Calculated properties

formula & symmetry & theory & remark & result \\
\hline
As$_3$Be$_2$PSn$_2$ & C2 & optB86b-vdW & doubtful: it includes the strain energy of another functional's geometry & E$_f$ -0.2 eV/atom \\
AgGa4Al3 & C2/m & HSE12s & - & theoretical band gap E$_g$ 0.0 eV \\